First-principles data

| Formula | Space group | Method | Mean atomic volume [Å3/atom] |
|---|---|---|---|
| W₂HfSe₄Te₂ | No. 156 | rVV10 | 24.2 |